r2SCAN+rVV10 gives the reaction Ta-N + H2 → Ta-H + H-N of one molecule with one Ta-N bond in a-Ta3N5 (transition state, at a typical 2.15 Å Ta–N bond, attacked Ta bonded to 6 N, leaving N to 4 Ta at 77°, 103° and 163° to the bond) (remark: a learned potential made the glass; the attacked bond doesn't fully break) an imaginary normal-mode frequency with the remainder of the glass matrix immobilized of 589 1/cm, a distance of the departing nitrogen atom from the attacked tantalum atom of 2.22 Å, a separation between the Ta under attack and the incoming molecule's attacking H of 1.90 Å, an interatomic distance between the reacting molecule's attacking H and the migrating H of 0.88 Å and a leaving N–transferred H separation of 1.52 Å.